First-principles data

Formula; Symmetry; System; Functional; E_vac − E_F [eV]
V₅Cu(0 1 0) surface; #65; 12.0 Å film; vdW-DF-cx; 4.39
cubic ZrPt₃(1 1 1) surface; -; 6.9 Å film; HSE06 hybrid DFT; 5.07
Zr₂Ta₃Ir(10-10) surface; #194; 14.3 Å film; r²SCAN+SOC; 3.89
Nb₅Pd₄Au(1 1 0) surface; #123; 5.9 Å film; DFT-LDA; 4.25
Au8Sn; I4/mmm; (110) surface, 12.5 Å film; GGA-PBEsol; 5.08
Y₂ZrP₃(1 0 0) surface; #139; 5.8 Å film; HSE06 hybrid DFT; 3.68
Pt₂ZnGe₂; -; (11-20)-cut slab, about 9 Å thick (on the ordered crystal's own axes), with Ag for the outermost Pt; r2SCAN meta-GGA; 4.35
CaPt₃Si(1 0 0) surface; #107; 4.0 Å film; r²SCAN+SOC; 4.20
Cu₂SnTe₃(1 0 0) surface; #44; 6.5 Å film; r2SCAN meta-GGA; 4.88
Sr₂Ca(1 1 0) surface; #139; 8.7 Å film; r²SCAN+D4; 2.57
CaZnP(1 0 0) surface; #12; 9.6 Å film; rSCAN; 3.31
Mn₃Ni(10-10) surface; #194; 8.5 Å film; r2SCAN meta-GGA; 4.85
RuRhAl₂(1 1 0) surface; #225; 6.3 Å film; GGA-PBEsol; 4.80
MgLaZn2In; I-4m2; (100) surface, 4.4 Å film; HSE12+SOC; 3.43
SrAg₅In; -; (100)-cut slab, about 7 Å thick, with Hg for the outermost Ag; HSE06 hybrid DFT; 3.93
GeSiC(1 0 0) surface; #119; 8.3 Å film; r2SCAN meta-GGA; 4.63